DFT results

r2SCAN predicts that orthorhombic CaYbAgSi3 (Fmmm) has a wavelength (dip in reflectance) of 670 nm and a reflectance (dip in reflectance) of 39 %.